compound; case; functional; remark; result
amorphous Ga2O3; O atom (bonded to 3 Ga at 1.88 to 1.89 Å), defect-free, melt-quenched sample 8; HSE06 on r2SCAN geometries; "such values missed their lab check; a learned potential made the glass"; quadrupole coupling C_Q of ¹⁷O 6.57 MHz
amorphous indium gallium zinc oxide with an atomic ratio of In:Ga:Zn = 1:1:4; "O atom (bonded to 1 In, 1 Ga and 1 Zn; 3.26 Å from the defect) at an O vacancy (charge 0; the missing O was bonded to 2 In and 2 Zn; nearest metals In at 1.5 Å, Zn at 1.8 Å, Zn at 2.2 Å, Ga at 3.0 Å and In at 3.1 Å)"; LAK on r2SCAN geometries; "such values missed their lab check; a learned potential made the glass"; quadrupole coupling C_Q of ¹⁷O 3.46 MHz
amorphous oxide of Ga and Zn in the atomic ratio 1:5; "O atom (bonded to 4 Zn; 3.88 Å from the defect) at interstitial H (charge +1; as a hydroxyl; nearest metals Zn at 2.5 Å, Ga at 2.5 Å, Zn at 2.5 Å, Zn at 2.6 Å and Zn at 2.7 Å)"; r2SCAN; "such values missed their lab check; a learned potential made the glass"; "quadrupole coupling C_Q of ¹⁷O -1.66 MHz; field-gradient asymmetry η 0.03"
amorphous indium gallium zinc oxide with an atomic ratio of In:Ga:Zn = 3:1:2; "O atom (bonded to 2 In and 2 Zn; 2.97 Å from the defect) at interstitial H (charge -1; as a hydroxyl; nearest metals In at 2.5 Å, In at 2.6 Å, Zn at 2.6 Å, Zn at 2.7 Å and Zn at 2.7 Å)"; LAK on r2SCAN geometries; "such values missed their lab check; a learned potential made the glass; metals trap two of the electrons, and in HSE06 such forms are almost never as stable as charge +1; includes a lasting rearrangement of the glass"; quadrupole coupling C_Q of ¹⁷O -2.67 MHz
amorphous indium gallium zinc oxide with an atomic ratio of In:Ga:Zn = 1:2:1; "O atom (bonded to 1 In, 1 Ga and 1 Zn; 3.92 Å from the defect) at an O vacancy holding two H (charge 0; as two H on metals; the missing O was bonded to 2 In, 1 Ga and 1 Zn; nearest metals Zn at 2.1 Å, In at 2.2 Å, Ga at 2.3 Å, In at 2.4 Å and In at 3.3 Å)"; LAK on r2SCAN geometries; "such values missed their lab check; a learned potential made the glass"; quadrupole coupling C_Q of ¹⁷O 3.34 MHz
InGaZnO4 quenched into the amorphous state at 3 K ps⁻¹; O atom (bonded to 1 In, 1 Ga and 2 Zn at 1.87 to 2.37 Å), defect-free, melt-quenched sample 6; r2SCAN; "such values missed their lab check; a learned potential made the glass"; "quadrupole coupling C_Q of ¹⁷O 2.91 MHz; field-gradient asymmetry η 0.43"
amorphous In2O3; O atom (bonded to 4 In at 2.13 to 2.36 Å), defect-free, quenched sample 5; r2SCAN; "such values missed their lab check; a learned potential made the glass"; "quadrupole coupling C_Q of ¹⁷O 1.96 MHz; field-gradient asymmetry η 0.73"
amorphous oxide of Ga and Zn in the atomic ratio 1:2; "O atom (bonded to 1 Ga and 3 Zn; 2.73 Å from the defect) at interstitial H (charge +1; as a hydroxyl; nearest metals Zn at 2.3 Å, Zn at 2.4 Å, Ga at 2.5 Å, Zn at 2.8 Å and Zn at 3.0 Å)"; LAK on r2SCAN geometries; "such values missed their lab check; a learned potential made the glass"; quadrupole coupling C_Q of ¹⁷O -3.01 MHz
amorphous Ga-Zn oxide (Ga:Zn = 5:1); O atom (bonded to 2 Ga and 1 Zn at 1.81 to 1.95 Å), defect-free, quenched sample 3; HSE06 on r2SCAN geometries; "such values missed their lab check; a learned potential made the glass"; quadrupole coupling C_Q of ¹⁷O 5.12 MHz
amorphous oxide of In and Ga in the atomic ratio 2:1; "O atom (bonded to 2 In and 1 Ga; 2.59 Å from the defect) at an O vacancy holding one H (charge +1; as H on metal; the missing O was bonded to 2 In and 1 Ga; nearest metals Ga at 1.9 Å, In at 2.1 Å, In at 2.4 Å, Ga at 3.0 Å and In at 3.1 Å)"; r2SCAN; "such values missed their lab check; a learned potential made the glass"; "quadrupole coupling C_Q of ¹⁷O 2.91 MHz; field-gradient asymmetry η 0.29"
amorphous oxide of In and Zn in the atomic ratio 1:2; O atom (bonded to 2 In and 1 Zn at 1.95 to 2.13 Å), defect-free, melt-quenched sample 4; r2SCAN; "such values missed their lab check; a learned potential made the glass"; "quadrupole coupling C_Q of ¹⁷O 3.03 MHz; field-gradient asymmetry η 0.86"
amorphous oxide of In and Zn in the atomic ratio 2:1; "O atom (bonded to 2 In and 2 Zn; 3.77 Å from the defect) at an O vacancy holding two H (charge +2; as one H on metal and a hydroxyl; the missing O was bonded to 3 In and 1 Zn; nearest metals In at 2.1 Å, In at 2.1 Å, In at 2.6 Å, Zn at 2.9 Å and In at 3.2 Å)"; HSE06 on r2SCAN geometries; "such values missed their lab check; a learned potential made the glass"; quadrupole coupling C_Q of ¹⁷O 1.37 MHz